otherwise H-passivated Si(001)-(2×1) surface, band of the symmetric Ge-H stretch of GeH3 bonded to Ge (2 modes per cell) at the reacting site after the step Ge2H6(g) → GeH3* + GeH3* (at neighbouring atoms of two dimers in one row (bare Ge and bare Ge)), 2.4 nm² cell by r2SCAN+rVV10 (remark: the product may have lower forms) -> harmonic wavenumber of the band's lowest mode 2117 cm-1, harmonic wavenumber of the band's highest mode 2124 cm-1
α-cristobalite SiO2(101) with a single-silanol density of 4.9 nm⁻², band of the bend of OH bonded to Si (2 modes per cell) at the reacting site before the step O-HfCl3* + H2O → O-HfCl2(OH)* + HCl (earlier: HfCl4 binds at O-H and loses Cl as HCl), 1.6 nm² cell by r2SCAN+rVV10 (remark: such values missed their lab check in r2SCAN+rVV10; less sure, as it couples to atoms that were held) -> harmonic wavenumber of the band's lowest mode 859 cm-1, harmonic wavenumber of the band's highest mode 878 cm-1, harmonic wavenumber (as seen by a field normal to the surface) 872 cm-1, harmonic wavenumber (as seen by a field parallel to the surface) 861 cm-1
β-Si3N4(0001) covered with NH2 (6.0 nm⁻²) and NH (6.0 nm⁻²), band of the Si-N stretch of NH2 bonded to Si (mixed with the motion of the slab's own bonds; 2 modes per cell) at the reacting site before the step N-H* + SiMe2(NMe2)2 → N-SiMe(NMe2)2* + CH4, 1.5 nm² cell by r2SCAN+rVV10 (remark: such values missed their lab check in r2SCAN+rVV10) -> harmonic wavenumber of the band's lowest mode 834 cm-1, harmonic wavenumber of the band's highest mode 842 cm-1, harmonic wavenumber (as seen by a field normal to the surface) 842 cm-1, harmonic wavenumber (as seen by a field parallel to the surface) 836 cm-1
OH-terminated α-Al2O3(0001) with 15.3 bridging OH nm⁻², band of the bend of OH bonded to two Al (the 2nd highest in wavenumber of 3 such; 2 modes per cell) at the reacting site after the step O-H* + MoF6 → O-MoF5* + HF, 1.4 nm² cell by r2SCAN+rVV10 (remark: such values missed their lab check in r2SCAN+rVV10; the product may have lower forms) -> harmonic wavenumber of the band's lowest mode 853 cm-1, harmonic wavenumber of the band's highest mode 867 cm-1